Calculated properties

first transition state in the aqueous cleavage of the Zn-O bond of Zn(OH)(H2O)2-OSn(OH)3 (a cluster model of an oxide of In, Ga, Zn or Sn, such as IGZO or ITO) by H3PO4, 3 further explicit waters, etchant at 1 mol/L, a path on which the metal first binds the new group; at this point: Zn-O forms by ωB97M-V/SMD//B3LYP-D4 => WBI of the Zn–O bond to the leaving group 0.16, IAO partial charge of the central Zn 1.57 e, IAO charge on the leaving O -0.98 e, WBI(Zn–O, forming) 0.03
first transition state in the aqueous cleavage of the Zn-O bond of Zn(OH)(H2O)2-OIn(OH)2(H2O) (a cluster model of an oxide of In, Ga, Zn or Sn, such as IGZO or ITO) by oxalic acid, 3 further explicit waters, etchant at 1 mol/L, a path on which the metal first binds the new group; at this point: Zn-O forms by ωB97M-V/SMD//B3LYP-D4 => WBI of the Zn–O bond to the leaving group 0.17, IAO partial charge of the central Zn 1.57 e, IAO charge on the leaving O -1.01 e